First-principles data

compound; space group; theory; result
Zn2AgPd; P4/mmm; r²SCAN; "interband ε_2 at 0.5 eV 44; interband ε_2 at 0.75 eV 18; interband ε_2 at 1 eV 7.1; interband ε_2 at 1.25 eV 3.2; interband ε_2 at 1.5 eV 2.1; interband ε_2 at 2 eV 1.7"
AgCo2La4; Cmcm; r²SCAN; "interband ε_2 at 0.5 eV 80; interband ε_2 at 0.75 eV 60; interband ε_2 at 1 eV 54; interband ε_2 at 1.25 eV 36; interband ε_2 at 1.5 eV 29; interband ε_2 at 2 eV 19"
In5Ir2La4; P2/m; r²SCAN; "interband ε_2 at 3 eV 11; interband ε_2 at 5 eV 7.9"
niobium monosulfide (NbS); I4_1md; r²SCAN; "interband ε_2 at 0.5 eV 44; interband ε_2 at 0.75 eV 36; interband ε_2 at 1 eV 45; interband ε_2 at 1.25 eV 28; interband ε_2 at 1.5 eV 16; interband ε_2 at 2 eV 16"
Hf4SiN2; Cmcm; r²SCAN; "interband ε_2 at 0.5 eV 53; interband ε_2 at 0.75 eV 40; interband ε_2 at 1 eV 39; interband ε_2 at 1.25 eV 30; interband ε_2 at 1.5 eV 23; interband ε_2 at 2 eV 19"
IrNi3Sc2Ge4; P-4m2; r²SCAN; "interband ε_2 at 0.5 eV 30; interband ε_2 at 0.75 eV 25; interband ε_2 at 1 eV 25; interband ε_2 at 1.25 eV 26; interband ε_2 at 1.5 eV 23; interband ε_2 at 2 eV 20"
ZnPd3Ba4; Pmm2; r²SCAN; "interband ε_2 at 3 eV 9.6; interband ε_2 at 5 eV 3.3"
SnRh4Si3; Pm; r²SCAN; "interband ε_2 at 3 eV 16; interband ε_2 at 5 eV 11"
Sn7Ba2; R-3m; r²SCAN; "interband ε_2 at 3 eV 10; interband ε_2 at 5 eV 3.6"
CrSbS2; R-3m; r²SCAN; "interband ε_2 at 3 eV 11; interband ε_2 at 5 eV 7.2"
Al2Pd9Y; P4/mmm; r²SCAN; "interband ε_2 at 3 eV 13; interband ε_2 at 5 eV 7.1"
NiCo2ScC; P4/mmm; r²SCAN; "interband ε_2 at 3 eV 14; interband ε_2 at 5 eV 10"
AuCuTl2Se4; I-4; r2SCAN+rVV10; "interband ε_2 at 3 eV 4.5; interband ε_2 at 5 eV 6.7"
double perovskite ReLuBa2O6; -; r²SCAN; "interband ε_2 at 3 eV 0.29; interband ε_2 at 5 eV 4.2"
GaNi2La4Ge4; C2/m; r²SCAN; "interband ε_2 at 3 eV 14; interband ε_2 at 5 eV 8.8"
Al4Au3PtY2; P-4m2; r²SCAN; "interband ε_2 at 3 eV 8.3; interband ε_2 at 5 eV 7.3"
Al4PdIr2La; R-3m; r²SCAN; "interband ε_2 at 3 eV 9.0; interband ε_2 at 5 eV 5.8"
Pb2MgEu; P4/mmm; r²SCAN; "interband ε_2 at 3 eV 8.5; interband ε_2 at 5 eV 6.4"
AgBaAs; P-6m2; r2SCAN+rVV10; "interband ε_2 at 0.5 eV 0.01; interband ε_2 at 0.75 eV 1.4; interband ε_2 at 1 eV 3.1; interband ε_2 at 1.25 eV 3.5; interband ε_2 at 1.5 eV 4.0; interband ε_2 at 2 eV 11"
CuRh4Ta3; Pmma; r²SCAN; "interband ε_2 at 0.5 eV 103; interband ε_2 at 0.75 eV 78; interband ε_2 at 1 eV 48; interband ε_2 at 1.25 eV 39; interband ε_2 at 1.5 eV 34; interband ε_2 at 2 eV 28"
neodymium diantimonide (NdSb2); Cmce; r2SCAN+rVV10; "interband ε_2 at 0.5 eV 42; interband ε_2 at 0.75 eV 26; interband ε_2 at 1 eV 22; interband ε_2 at 1.25 eV 18; interband ε_2 at 1.5 eV 14; interband ε_2 at 2 eV 11"
Sn2Pd2Mg2La; R-3m; r²SCAN; "interband ε_2 at 3 eV 9.9; interband ε_2 at 5 eV 7.6"
ZrFe4Zn8; I4/mmm; r²SCAN; "interband ε_2 at 0.5 eV 54; interband ε_2 at 0.75 eV 44; interband ε_2 at 1 eV 36; interband ε_2 at 1.25 eV 30; interband ε_2 at 1.5 eV 28; interband ε_2 at 2 eV 20"
Al3Ga4InBa2; P-4m2; r²SCAN; "interband ε_2 at 3 eV 18; interband ε_2 at 5 eV 4.6"
Ta3V3Ir2; R32; r²SCAN; "interband ε_2 at 3 eV 17; interband ε_2 at 5 eV 13"
Sn2Sr2As2P; C2/m; r2SCAN+rVV10; "interband ε_2 at 3 eV 13; interband ε_2 at 5 eV 7.5"
SnPt9Ti2; P4/mmm; r²SCAN; "interband ε_2 at 3 eV 26; interband ε_2 at 5 eV 7.4"
Rh2NiMn; P4/mmm; r²SCAN; "interband ε_2 at 0.5 eV 176; interband ε_2 at 0.75 eV 101; interband ε_2 at 1 eV 66; interband ε_2 at 1.25 eV 47; interband ε_2 at 1.5 eV 38; interband ε_2 at 2 eV 25"
Al6CuRu5; Immm; r²SCAN; "interband ε_2 at 3 eV 11; interband ε_2 at 5 eV 5.6"
VNbGe4; C2/m; r²SCAN; "interband ε_2 at 3 eV 23; interband ε_2 at 5 eV 17"
Ta2Be; I4/mcm; r²SCAN; "interband ε_2 at 3 eV 15; interband ε_2 at 5 eV 12"
Zn3Pd2La; P6/mmm; r²SCAN; "interband ε_2 at 0.5 eV 66; interband ε_2 at 0.75 eV 34; interband ε_2 at 1 eV 32; interband ε_2 at 1.25 eV 21; interband ε_2 at 1.5 eV 14; interband ε_2 at 2 eV 7.2"